{"compound": "Cd₆S₃Se₂Te", "space_group": "P-4m2", "method": "LDA", "me* [m_0]": 0.05}
{"compound": "K3Na6AsP2", "space_group": "Immm", "method": "MVS", "me* [m_0]": 0.19}
{"compound": "AuO₃Se", "space_group": "P-1", "method": "BEEF-vdW", "remark": "doubtful: it relaxed to a cell whose proportions differ from the given one's by over 8%", "me* [m_0]": 1.13}
{"compound": "AuCsMgS₂", "space_group": "Cmme", "method": "AM05", "me* [m_0]": 0.44}